Computed values

gaseous SbCl2(OSiMe3)⁻, doublet, anion of: dichloro(trimethylsiloxo)antimony by ωB97X-D3(BJ) -> Hirshfeld charge on the Sb atom 0.28 e, Hirshfeld charge on each Cl atom -0.44 e, Hirshfeld charge on the trimethylsiloxo ligand -0.40 e, Hirshfeld spin population on the Sb atom 0.80, Hirshfeld spin population on each Cl atom 0.06, Hirshfeld spin population on the trimethylsiloxo ligand 0.09
gaseous Sb(NCO)3, name: tris(isocyanato)antimony by ωB97X-D3(BJ) -> Hirshfeld charge on the Sb atom 0.72 e, Hirshfeld charge on each isocyanato ligand -0.24 e
gaseous SbMe2(NEt2)⁺, doublet, cation of: (diethylamido)dimethylantimony by ωB97X-D3(BJ) -> Hirshfeld charge on the Sb atom 0.49 e, Hirshfeld charge on each methyl ligand 0.02 e, Hirshfeld charge on the diethylamido ligand 0.49 e, Hirshfeld spin population on the Sb atom 0.08, Hirshfeld spin population on each methyl ligand 0.03, Hirshfeld spin population on the diethylamido ligand 0.86